{"compound": "amorphous indium gallium zinc oxide with an atomic ratio of In:Ga:Zn = 1:2:1", "system": "O atom (bonded to 2 Ga and 1 Zn; 3.22 Å from the defect) at an O vacancy (charge +2; the missing O was bonded to 3 Ga; nearest metals Ga at 2.5 Å, Ga at 2.6 Å, Ga at 2.8 Å, Zn at 3.5 Å and Ga at 3.6 Å)", "method": "LAK on r2SCAN geometries", "remark": "such values missed their lab check; a learned potential made the glass; includes a lasting rearrangement of the glass", "¹⁷O NMR quadrupolar coupling parameter C_Q [MHz]": 5.60}
{"compound": "non-crystalline Al2O3 with 7.2 surface OH groups per square nanometer", "system": "reaction [C2H5S]* + MoCl5 → Cl* + [C2H5S]MoCl4 at a full inhibitor layer of ethanethiol (bound by EtSH + OH* → C2H5S* + H2O; 4.5 per nm²), less one molecule per cell,, in-plane cell area 1.11 nm², pressure of the gas 10 Pa", "method": "transition-state theory on rev-vdW-DF2//r2SCAN+rVV10", "remark": "not checked against measurements; from a constrained structure, not a true saddle; one patch of a glass that a learned potential made; the slab has a lower form; with estimated vibrations", "common logarithm of the forward reaction rate coefficient (per second, from the adsorbed state) at 400 °C": 6.7}
{"compound": "the gas-phase dissociative ionization e⁻ + AlCl → Al⁺ + Cl + 2 e⁻", "method": "CCSD(T)//ωB97X-D3(BJ)", "remark": "not checked against measurements", "thermodynamic threshold (T = 0 K) [eV]": 11.14}
{"compound": "Al on Ru's site in a stack of amorphous HfO2 between Ru(0001) electrodes", "system": "outermost electrode layer at interface 1, site coordinated by 1 Hf + 9 Ru, 10.5×10¹³ cm⁻²", "method": "HSE", "remark": "one site in one model; run without spin; only its sign was checked against measurements", "ΔΦ_e, positive for increasing effective work function [eV]": -0.08}
{"compound": "the aqueous cleavage of the Si-O bond of Si(OH)2-O in the ring Si(OH)2O(Si(OH)2O) (a cluster model of strained SiO2) by OH⁻", "system": "3 further explicit waters, etchant at 1 mol/L, associative path", "method": "ωB97M-V/SMD//B3LYP-D4", "remark": "this method missed its lab check", "ΔG‡ component at 25 °C from the electronic energy in vacuum [kJ/mol]": 20.9, "implicit solvation contribution to the free energy barrier at 25 °C [kJ/mol]": 34.0, "zero-point vibrational energy (ZPVE) contribution to the Gibbs energy of activation at 25 °C [kJ/mol]": -13.3, "ΔH_therm contribution to ΔG‡(25 °C) [kJ/mol]": -2.9, "entropic barrier −TΔS‡ at 25 °C [kJ/mol]": 5.6}
{"compound": "freestanding (101)-oriented HfO2 thin film 8 cation layers thick, cut from the ferroelectric orthorhombic Pca2_1 phase", "system": "polar c axis, 1 O replaced by 2 Cl apiece on each surface per 36 Å² cell, faces labeled by the as-cut polarization", "method": "r2SCAN+rVV10", "remark": "not checked against measurements; the film left that phase as it relaxed, and what it became depends on the search", "interlayer relaxation between cation layers 1 and 2 relative to the bulk (numbered from the positive polar surface) [%]": -16.7, "interlayer relaxation between cation layers 2 and 3 relative to the bulk (numbered from the positive polar surface) [%]": 14.6, "interlayer relaxation between cation layers 3 and 4 relative to the bulk (numbered from the positive polar surface) [%]": -13.5, "interlayer relaxation between cation layers 4 and 5 relative to the bulk (numbered from the positive polar surface) [%]": 13.0, "interlayer relaxation between cation layers 5 and 6 relative to the bulk (numbered from the positive polar surface) [%]": -13.5, "interlayer relaxation between cation layers 6 and 7 relative to the bulk (numbered from the positive polar surface) [%]": 14.6}
{"compound": "GaN(0001) surface precovered with 3/4 ML OH and 1/4 ML H2O atop Ga, with 1.9 HF per nm² then adsorbed", "system": "reaction HF(g) → HF(surface, split or whole), lateral cell area of 1.05 nm²", "method": "HSE06//r2SCAN+rVV10", "remark": "not checked against measurements; the polar slab has an unscreened field; the starting surface has a lower form", "average ΔE of reaction over the coverage range from zero to the present coverage [eV]": -1.02, "interval-averaged reaction energy (coverage from 1.0/nm² to the current coverage) [eV]": -0.90}
{"compound": "regular Si-Si bond near the interface of SiO2 on relaxed Si0.25Ge0.75(001)", "system": "0.7 Å into the Si0.25Ge0.75 from interface 2, total charge 0, reaction: Si-Si + H2 → Si-H + H-Si", "method": "HSE", "remark": "one path at one site in one model; not checked against measurements", "energy of reaction (final minus initial state) [eV]": -0.34}